Q: What does ωB97M-V//ωB97X-D3(BJ) give for the gas-phase proton-transfer reaction Ir(CH3O)2F4 + CH3OH → Ir(CH3O)3F3 + HF?
A: The Eckart tunneling factor at the highest transition state (100 °C) is 1, the Eckart tunneling factor at the highest transition state (200 °C) is 1, the Eckart tunneling factor at the highest transition state (300 °C) is 1 and the Eckart tunneling factor at the highest transition state (400 °C) is 1.

Q: What does PBEsol on HSE06 geometries give for the Be–Mg complex (Be_Ga–Mg_Ga) in beta-Ga2O3 [C2/m] (charge -1, spin 1/2, on the Ga site with 4 O at a mean 1.84 Å and the Ga site with 6 O at a mean 2.00 Å, about C1 symmetry, nucleus: O with 3 Ga at 1.86 to 1.96 Å, 2.61 Å from the atom with the most spin)?
A: The isotropic ¹⁷O hyperfine coupling a is -14.0 MHz, the axial ¹⁷O hyperfine coupling b (A∥ = a + 2b) is -21.3 MHz, the quadrupole coupling eQVzz/h of ¹⁷O is 3.59 MHz and the net spin on the atom (in its Voronoi cell) is 0.132 electrons.